Computed values

Q: What does DFT (r2SCAN) give for an O atom (bonded to 2 In and 1 Ga; 3.56 Å from the defect) at interstitial H (charge -1; as H on metal; nearest metals Ga at 1.6 Å, Ga at 2.1 Å, Zn at 3.3 Å, In at 3.3 Å and Ga at 3.3 Å) in amorphous-phase InGaZnO$_{4}$ (remark: not checked against measurements; a learned potential made the glass; usually not the lowest form at this charge; without the cell's charged background, about 0.2 eV higher per unit of positive charge; with the core hole its sign may differ)?
A: The initial-state O 1s core-level shift (CLS) from the mean O binding energy in the defect-free film is 0.24 eV and the O 1s binding energy shift without final-state effects, relative to the same atom in the absence of the defect is 0.04 eV.

Q: What does DFT (r2SCAN) give for an O atom (bonded to 2 Ga and 1 Zn; 3.51 Å from the defect) at interstitial H (charge -1; as H on metal; nearest metals Ga at 1.6 Å, Ga at 2.2 Å, Ga at 3.0 Å, Zn at 3.1 Å and Zn at 3.3 Å) in amorphous oxide of Ga and Zn in the atomic ratio 1:1 (remark: not checked against measurements; a learned potential made the glass; usually not the lowest form at this charge; without the cell's charged background, about 0.2 eV higher per unit of positive charge; with the core hole its sign may differ)?
A: The initial-state O 1s core-level shift (CLS) from the mean O binding energy in the defect-free film is -0.37 eV and the O 1s binding energy shift without final-state effects, relative to the same atom in the absence of the defect is -0.12 eV.

Task: estimate the DFT (r2SCAN) result for an O atom (bonded to 1 In and 2 Ga; 3.97 Å from the defect) at an O vacancy holding two H (charge +2; as one H on metal and a hydroxyl; the missing O was bonded to 1 Ga and 3 Zn; nearest metals Ga at 1.7 Å, Zn at 2.1 Å, Zn at 2.2 Å, Zn at 2.7 Å and Ga at 3.0 Å) in amorphous In-Ga-Zn oxide (In:Ga:Zn = 1:3:2) (remark: not checked against measurements; a learned potential made the glass; includes a lasting rearrangement of the glass; without the cell's charged background, about 0.2 eV higher per unit of positive charge; with the core hole its sign may differ).
Answer: initial-state O 1s core-level shift (CLS) from the mean O binding energy in the defect-free film 0.02 eV and O 1s binding energy shift without final-state effects, relative to the same atom in the absence of the defect 0.01 eV

Task: estimate the DFT (r2SCAN) result for an O atom (bonded to 2 In and 1 Zn; 3.90 Å from the defect) at interstitial H (charge +1; as a hydroxyl; nearest metals Zn at 2.4 Å, Zn at 2.4 Å, In at 2.5 Å, Zn at 2.8 Å and In at 2.9 Å) in amorphous In-Ga-Zn oxide (In:Ga:Zn = 5:1:6) (remark: not checked against measurements; a learned potential made the glass; without the cell's charged background, about 0.2 eV higher per unit of positive charge; with the core hole its sign may differ).
Answer: initial-state O 1s core-level shift (CLS) from the mean O binding energy in the defect-free film -0.05 eV and O 1s binding energy shift without final-state effects, relative to the same atom in the absence of the defect 0.11 eV